| formula | case | theory | remark | adsorption energy prior to reaction (negative values indicate binding) [eV] | reaction energy from separated reactants to separated products [eV] | pre-desorption reaction energy E_rxn (vs. separated reactants) [eV] | energy cost of releasing the product molecule from the surface into the gas phase [eV] |
|---|---|---|---|---|---|---|---|
| OH-terminated α-cristobalite SiO2(101) with 4.9 OH nm⁻² as single silanols | reaction O-Ge(OEt)3* + Se(SiMe3)2 → O-Ge(OEt)2(Se(SiMe3))* + SiMe3(OEt) (ligand swap with a co-reactant; following O-H* + Ge(OEt)4 → O-Ge(OEt)3* + EtOH; the grafted Ge is bonded to one O of the surface), 1.63 nm² supercell | HSE06-D3(BJ)//r²SCAN+rVV10 with a ωB97M-V cluster correction | not checked against measurements | -0.83 | -0.67 | -1.13 | 0.46 |